First-principles data

HSE06 hybrid DFT gives the (100) surface of Ca4Sb2N (space group I4/mmm) (9.5 Å film) an E_vac − EF of 4.24 eV.
HISS gives the TlAt (001) surface (space group Fm-3m, No. 225) (7.0 Å film) (remark: doubtful: it includes the strain energy of another functional's geometry) a surface formation energy of 0.07 J m-2.